KRh4Zn2P2 (I4/mmm) was studied in DFT (r2SCAN), where its net spin moment equals 0.00 μB per atom. Within DFT (r2SCAN), triclinic Li6 P4 S16 Zn3 (P1) is found to have a net spin moment of 0.00 μB per atom. Within HSEsol, Cs2CuSbCl6 (Fm-3m) is found to have a net spin moment of 0.00 μB per atom. trigonal intermetallic TiNbMo (P-3m1) was studied in DFT (r2SCAN), where its net spin moment equals 0.16 μB per atom.